Compound; System; Functional; Remark; min E_seg vs. substitutional solute in bulk W (E_seg < 0: segregation favored) [eV]
F at the Σ13 (510)[001] symmetric tilt grain boundary in bcc W; one solute atom per 0.77 nm²; DFT-r2SCAN; this method missed its lab check; -3.70